* monolayer of SnSe2 atop a polar In2S3 monolayer isostructural with α-In2Se3, 1×1/1×1 stack, matching strain applied to the polar layer, its 6-fold side facing SnSe2 and its polarization P pointing away: rev-vdW-DF2 (remark: not checked against measurements) SnSe2 VBM with respect to the vacuum level below the polar layer -4.814 eV, conduction band discontinuity, Ec(SnSe2) − Ec(polar layer) 0.423 eV, lowest conduction-band energy of SnSe2 referred to the vacuum on the polar-layer side of the heterostructure -4.083 eV